Task: estimate the r2SCAN+U result for AlFeF5 (#71).
Answer: density 3.57 g/cm³ and energy above competing phases 15 meV/atom

Q: What does r²SCAN give for LiRuO3 (R3c)?
A: The density is 5.39 g/cm³, the energy above competing phases is 12 meV/atom and the cohesive energy is 4.75 eV/atom.